Calculated properties

a Ga vacancy near the interface of amorphous Al2O3 on amorphous InGa3Zn2O8, 2.2 Å into the amorphous InGa3Zn2O8 from interface 1 by TASK (remark: one site in one model; a metastable level in HSE06; the glass itself may hold the carrier; the defect moves or rebonds away from this site; the same calculation in HSE06 missed its lab check) => E_t − E_v (-2/-3), a-InGa₃Zn₂O₈ 0.34 eV